First-principles data

With r2SCAN+rVV10, we obtain for AlEt3 adsorbed on bare bixbyite In2O3(111) (molecularly adsorbed at 0.56 per nm²) (remark: at best metastable, as a reacted form is lower in r2SCAN+rVV10) a shortest bond from adsorbate C to surface In of 2.50 Å, a shortest bond from adsorbate Al to surface O of 1.82 Å, a largest change in Al-C bond length on adsorption of 0.164 Å and a largest change in C-H bond length on adsorption of 0.012 Å.